DFT results

ferroelectric Pca2_1 Hf0.5Zr0.5O2(001) film sandwiched between W(110) electrodes under short-circuit conditions, 8 cation planes thick, ordered alloy, bcc W strained to fit the film, abrupt single-domain model, polarization counted from cubic fluorite, with Hf in place of all the outermost cations at its top interface; LDA on r²SCAN+rVV10 geometries (remark: not checked against measurements; such voltages were far off in lab checks, mostly with the wrong sign); internal bias voltage at zero displacement field (top minus bottom electron barrier height) -0.05 V
Sr-doped polar orthorhombic ZrO2 (Pca2₁) with Sr on 6.25% of cation sites and charge-compensating vacancies on 3.12% of O sites, (001) film at 0% biaxial strain, one quasi-random Zr30Sr2O62 cell; r²SCAN+rVV10; average anion off-centring along the polar direction, relative to the fluorite sites 0.275 Å
ordered AlSb0.5As0.5 (space group P-4m2), Ta in an interstitial position, an ordered alloy; HSE06 hybrid DFT (remark: a lower state may be missing; this method missed its lab check on levels); 300 K emission peak width (FWHM) for capture of a VBM hole by the +1 charge state 0.22 eV
amorphous ternary oxide containing gallium and zinc in a mole ratio of 2 to 1, O atom (bonded to 1 Ga and 2 Zn; 2.85 Å from the defect) at an O vacancy (charge 0; the missing O was bonded to 3 Ga; nearest metals Ga at 1.4 Å, Ga at 1.5 Å, Ga at 2.8 Å, Ga at 3.4 Å and Ga at 3.6 Å); r2SCAN meta-GGA (remark: such values missed their lab check; a learned potential made the glass; includes a lasting rearrangement of the glass; the sign means little, as η is near 1); oxygen-17 quadrupolar coupling C_Q -3.75 MHz; quadrupolar asymmetry 0.98
clean gold (111) surface, ordered monolayer of the alcohol C4H10O (R-OH → RO* + ½ H2, R = butyl), 3.92 molecules per nm², 2 per cell; optB88-vdW on rev-vdW-DF2 geometries (remark: not checked against measurements; without the herringbone reconstruction); energy of reaction per attached molecule starting from the unfunctionalised substrate and the gas (negative if downhill) 0.44 eV
amorphous In-Ga-Zn oxide (In:Ga:Zn = 3:2:1), In atom (bonded to 6 O at 2.09 to 2.40 Å), defect-free, quenched sample 5; r2SCAN meta-GGA (remark: such values missed their lab check, which had only other elements; a learned potential made the glass); ¹¹⁵In nuclear quadrupole coupling constant (C_Q) -156 MHz; quadrupolar asymmetry 0.39
As1 Nb1 (space group I41md), free-standing (112) slab, 0.68 nm thick,, 6 atomic layers, unlike faces with the top one Nb-terminated, with 3.2 O atoms/nm² adsorbed in an ordered layer on the top face, 300 K, current along [1-10], by projection on atomic spheres; r2SCAN meta-GGA (remark: magnetic here, unlike the bulk, perhaps spuriously; functionals differ widely on its moments; very sensitive to the Fermi level); layer-resolved ballistic conductance fraction (layer 6 from the top, As plane) 3.8 %
Si–O bond cleavage in Si(OH)2F-OSiH3 (a cluster model of SiO2) by F⁻ in aqueous solution, 6 further explicit waters, etchant at 1 mol/L, associative path; ωB97M-V/SMD//B3LYP-D4 (remark: this method missed its lab check); complexation free energy at 25 °C (reactant complex minus separated reactants) 1.0 kJ mol⁻¹; free energy of the Si–F bond-forming transition state TS1 relative to the isolated reactants at 25 °C 22.6 kJ mol⁻¹; ΔG of the adduct intermediate with respect to the separate reactants at 25 °C -6.6 kJ mol⁻¹; ΔG‡(TS2) with respect to the separated reactants for Si–O bond scission at 25 °C 56.2 kJ mol⁻¹; Gibbs free energy change from the separated reactants to the product complex at 25 °C 18.1 kJ mol⁻¹
beta-Ga2O3 (space group C2/m), In-Ca pair (In_Ga–Ca_Ga), charge 0, spin 1/2, on the Ga site with 6 O at a mean 2.00 Å and the Ga site with 6 O at a mean 2.00 Å, about C1 symmetry, nucleus: O with 3 Ga at 1.84 to 1.97 Å, 2.79 Å from the atom with the most spin; r²SCAN on HSE06 geometries (remark: in a test radical the isotropic part was over 25% off the all-electron value); isotropic hyperfine interaction with the oxygen-17 nucleus -18.7 MHz; axial component of the ¹⁷O hyperfine tensor, (A∥ − A_iso)/2 -16.3 MHz
transformation of NH2OH plus Si(OH)(GeH3)3 into Si(OH)(GeH3)2(ONH2) plus GeH4 under aqueous conditions, undissociated molecules at 1 mol/L in pure water, no explicit solvent; ωB97M-V/SMD//B3LYP-D4 (remark: checked against only a few measurements); free energy of reaction ΔGr (T = 25 °C) -77.9 kJ mol⁻¹; electronic reaction energy -72.9 kJ mol⁻¹
initially bare rutile-phase SnO2(110) with O replaced by F (2 F per O) at an areal density of 3.1 O nm⁻², 1.29 nm² cell; r²SCAN+rVV10 (remark: from a provisional projection; sensitive to the slab's thickness); mean ICOHP per F-Sn bond, added F with 2 Sn neighbors -3.72 eV; average F–Sn ICOBI of added F atoms coordinated to 2 Sn 0.34
the gas-phase reaction Hf(MeCp)2(CH3)2 + cyclo[NHSiH2NHSiH2] → Hf(NHSiH2NHSiH2(cyclo[C(CH3)CHCHCHCH]))(MeCp)(CH3)2, second reactant: a molecular model of a silazane ring of two Si; surface modeled: silicon nitride; PBE0-D3(BJ)//ωB97X-D3(BJ) (remark: not checked against measurements; the new group bends back onto the metal, which a surface may not allow; a structure keeps a stray imaginary mode); enthalpy change from reactants to products at 298 K 9.3 kJ mol⁻¹
TiN(111), with a full layer of NH in the places of the next N, Cl atom (in ClH2Si; bonded to Si; accepting 2 H bonds from N) of the adsorbed product of the step N-H* + SiH2Cl2 → N-SiH2Cl* + HCl, coverage 1.08 per nm²; RPBE ΔSCF on r²SCAN+rVV10 geometries (remark: its lab check passed, but had no case like this; an idealized termination; the product may have lower forms; the hole is probably overscreened in this small cell); binding energy of the Cl 2p3/2 photoemission line (zero at the Fermi level, calibrated using one measured line) 200.27 eV
the aqueous cleavage of the Si-O bond of SiF3-OGa(OH)2(H2O) (a cluster model of a silicate of Ga) by H3PO4, 3 further explicit waters, etchant at 1 mol/L, associative path; r²SCAN-D4/SMD//B3LYP-D4 (remark: this method missed its lab check; includes the metal's uptake of water; the metal may hold too few waters; forms with a further bridge, which can be much lower, were left out); relative free energy ΔG of the adduct INT3 at 25 °C with the separated reactants as reference -28.8 kJ mol⁻¹; G_rel of the 4th intermediate (adduct, 25 °C, separated reactants as reference) -23.2 kJ mol⁻¹; G(TS5, Si–O cleavage) − G(separated reactants) at 25 °C 8.7 kJ mol⁻¹; Gibbs free energy change from the separated reactants to the product complex at 25 °C -19.1 kJ mol⁻¹
tetragonal SrTiO3, Co at the Ti position, net spin 4 μB at charge -1 and 3 μB at charge -2; r2SCAN meta-GGA (remark: the spin is unsure; a lower electronic state was found; depends on the cell's size; may include a distortion of the host itself; such energies were too low in their lab check); vertical transition energy for radiative electron capture, initial charge state -1 0.17 eV; Franck-Condon photoionization energy for electron release from charge -2 1.66 eV; photon energy of vertical emission on hole capture at charge -2, if radiative 0.64 eV; optical ionization energy (vertical) for hole detrapping from charge -1 2.13 eV
α-cristobalite SiO2(101) with 4.9 F per nm², etch step (*O)2SiF2 + Cl2(g) → (*O)SiClF2 + *OCl (Cl2 breaking the Si-O back bond; once the site has reacted with 1 HF), 1.63 nm² cell; r²SCAN+rVV10 (remark: this method missed its lab check on barriers; a higher saddle may lie on the way; a lower path may exist); Ea (from the adsorbed state) 2.69 eV; ΔE‡ measured from the separated reactants 2.41 eV; reverse activation barrier 1.42 eV; overall activation barrier ΔE‡ (largest uphill difference between any state and a subsequent one) 2.69 eV
an N vacancy near the interface of Si3N4 on GaN(1-100), 2.5 Å into the amorphous Si3N4 from interface 2, at a site bonded to 3 Si, Fermi level at the VBM of GaN, against N2 molecules; r2SCAN meta-GGA (remark: one site in one model; not checked against measurements); E_form(q = +2) -0.20 eV; E_form(q = +1) 0.04 eV; E_form(q = 0) 2.54 eV; E_form(q = -1) 5.79 eV
ZnO (space group P63mc), wurtzite structure, under a constant hydrostatic pressure of 4 GPa, in tension along [2-1-10], other stresses relaxed, stress and strain counted from the hydrostatic state; r2SCAN meta-GGA; length of the most stretched Zn–O bond at 12.5% tensile strain 1.983 Å; length of the most stretched Zn–O bond at 15% tensile strain 1.990 Å; length of the most stretched Zn–O bond at 15.4% tensile strain 1.992 Å; length of the most stretched Zn–O bond at 15.8% tensile strain 1.993 Å; length of the most stretched Zn–O bond at 17.5% tensile strain 1.999 Å
O-substituted InSb (F-43m, 3.12% O occupancy on the Sb site, 4.5×10²⁰ cm⁻³), periodic array of neutral dopants, at the undoped r2SCAN+rVV10 lattice, no spin-orbit coupling; LAK on r²SCAN geometries (remark: not checked against measurements; its carriers are neither clearly free nor bound; the conduction band edge is ill-defined); ΔE of the lowest split CBM level (doped minus undoped) -0.847 eV; spectral weight of the lowest sublevel of the split CBM 43 %; E(2nd-lowest split CBM level, doped) − E_CBM(undoped) 0.374 eV; spectral weight of the second-lowest level of the split conduction band edge 43 %; shift ΔE of the third-lowest CBM-derived level upon doping 1.253 eV; spectral weight of the third-lowest split conduction-band-edge level 8 %
Si0.5Ge0.5(100)-(2×1), with one Cl on each dimer atom, etch step (*Ge)SiCl3 + Cl(g) → *Ge• + SiCl4(g) (Cl• breaking the last Si-Ge back bond, from the Si side; once the site has reacted with 2 Cl2), at a site where one Si atom starts bonded to Cl at 2.07, Cl at 2.07, Cl at 2.09, Cl at 2.68, Ge at 2.55 Å, 1.22 nm² cell; r²SCAN+rVV10 (remark: this method missed its lab check on barriers; includes the strain of a crowded layer; one random arrangement of the alloy; semilocal DFT tends to lower or remove radicals' barriers; without the halogen atom's spin-orbit coupling); energy of the TS referenced to the separated reactants -0.01 eV
low-density amorphous InGaZnO4 (5.53 g/cm³), O atom (bonded to 3 In and 1 Ga; 3.61 Å from the defect) at an O vacancy with one H 2.5 Å away (charge -1; as H on metal; the missing O was bonded to 4 In; the metals nearest to the vacant site are In at 1.9 Å, In at 2.0 Å, In at 2.5 Å, In at 2.7 Å and Ga at 3.6 Å); LAK on r²SCAN geometries (remark: such values missed their lab check; a learned potential made the glass; metals trap two of the electrons, and in HSE06 such forms are almost never as stable as charge +1; includes a lasting rearrangement of the glass); oxygen-17 quadrupolar coupling C_Q 2.79 MHz
O4 Si1 Zr1 (space group I41/amd), H-F pair (H_i–F_O), charge -1, spin 1/2, about C1 symmetry, nucleus: Si with 1 H at 1.46 Å, 3 O at 1.65 to 1.68 Å and 1 F at 1.96 Å, 3.63 Å from the atom with the most spin; DD-PBE0 on HSE06 geometries; integrated spin magnetization in the atom's Voronoi volume 0.010 electrons
cleavage of the Si-N bond in Si(NH2)3-NH2 (a Si3N4 model cluster) by aqueous F⁻, no further explicit waters, etchant at 1 mol/L, associative path; ωB97M-V/SMD//B3LYP-D4 (remark: this method missed its lab check; the change with temperature is unreliable; with so few waters the barrier may be far off; ωB97M-V's Si-N barriers are far below those from measured etch rates); effective activation Gibbs energy at 80 °C (maximum rise above the lowest preceding minimum, reactants included) 107.4 kJ mol⁻¹; log10 of the per-bond transition state theory rate in s⁻¹ at 80 °C in 1 M etchant -3.0
clean GaP(001) (2×4) surface reconstructed with mixed dimers, reaction Zn(C2H5)2(g) → ZnC2H5* + C2H5* (dissociative adsorption; ZnC2H5 goes to the P atom and C2H5 to the Ga atom) at the two atoms of one dimer (bare Ga and bare P), 2.36 nm² cell; r²SCAN+rVV10 (remark: not checked against measurements); binding energy of the reactant to the surface (negative if bound) -0.78 eV; E(product) − E(separated reactants) -1.62 eV
the gas-phase ion-pair formation e⁻ + SnH3(hmds) → SnH3⁻ + hmds⁺ (rearranged) + e⁻, hmds: bis(trimethylsilyl)amido; PBE0-D3(BJ)//ωB97X-D3(BJ) (remark: not checked against measurements); thermochemical threshold at 0 K 7.07 eV
HCOOH(ads) → CHOH(ads) + O(ads) on chd-precovered (1.3 nm⁻²) Ru(0001), 1.59 nm² cell, chd: 1,3-cyclohexadiene; RPBE//rev-vdW-DF2 (remark: the search may have missed a lower arrangement of the layer); activation barrier relative to the adsorbed reactant 0.89 eV
zinc-blende ZnS (space group F-43m), P on S's site, net spin 0 μB at charge +1 and 1 μB at charge 0; HSE06 hybrid DFT (remark: such energies were too low in their lab check); vertical transition energy for radiative electron capture, initial charge state +1 0.08 eV; optical ionization energy (vertical) for hole detrapping from charge +1 3.30 eV
the gas-phase oxidative addition Ru(acac)2(CO) + HI → RuH(acac)2I(CO), acac: acetylacetonate; ωB97M-V//ωB97X-D3(BJ) (remark: this method missed its lab check on activation energies); 298 K enthalpy of the transition structure for elementary step 2 of 2 on the singlet PES relative to infinitely separated reactants 20.3 kJ mol⁻¹
B/1T-HfS2 monolayer (single adatom); transition-state theory on HSE06//r²SCAN+rVV10 (remark: the same calculation in r2SCAN+rVV10 missed its lab check on barriers; the program warned about an electronic state; may depend on the cell and k-mesh; the prefactor is assumed, and may be tenfold off); Γ_hop per path in the easiest direction at 25 °C 2.7e+06 s⁻¹; Γ_hop per path in the easiest direction at 100 °C 6.5e+07 s⁻¹; Γ_hop per path in the easiest direction at 250 °C 2.6e+09 s⁻¹; Γ_hop per path in the easiest direction at 400 °C 2.1e+10 s⁻¹
the reaction Rh(acac)2* → Rh(acac)* + acac* on Rh(100), acac: acetylacetonate; harmonic transition-state theory on RPBE//rev-vdW-DF2 (remark: DFT didn't follow the whole path); log10 of the rate constant of the forward reaction in s⁻¹ at 200 °C 9.5; log10 of the rate constant of the forward reaction in s⁻¹ at 300 °C 10.3; log10 of the rate constant of the forward reaction in s⁻¹ at 400 °C 10.9; log10 of the backward rate constant in site⁻¹ s⁻¹ at 300 °C and unit coverages 5.7
amorphous In-Zn oxide (In:Zn = 1:5), O atom (bonded to 2 In and 2 Zn; to 2 In and 1 Zn without the defect; 2.50 Å from the defect) at interstitial H (charge +1; as a hydroxyl; nearest metals Zn at 2.4 Å, Zn at 2.4 Å, Zn at 2.5 Å, Zn at 2.8 Å and Zn at 2.8 Å); r2SCAN meta-GGA (remark: such values missed their lab check; a learned potential made the glass); oxygen-17 quadrupolar coupling C_Q -2.98 MHz; quadrupolar asymmetry 0.39
3C-SiC (space group F-43m), Be at the Si position, net spin 1 μB at charge -1 and 0 μB at charge -2; r2SCAN meta-GGA (remark: from an extrapolated curve; such barriers missed their lab check, and real ones can be far lower); Marcus barrier for electron capture in charge state -1 0.03 eV; Eb,p (classical, CC diagram, q = -2 before capture) 0.15 eV; Marcus hole-capture barrier, q = -2 0.06 eV